Calculated properties

Task: estimate the DFT (PBE) result for Sr₆CN₂S (P4/mmm).
Answer: mean atomic volume 25 Å3/atom